First-principles data

[PBEsol] AuAlS2 (P42/m): lowest zone-center optical phonon frequency (negative if imaginary) = 49.35 cm-1